Computed values

1. intermetallic Nb8CuNi3Al12 in R-3m, no. 166: SOGGA (remark: doubtful: it includes the strain energy of another functional's geometry) energy of mixing from Nb2CuAl3 and Nb2NiAl3 in the R-3m structure 0.714 meV/atom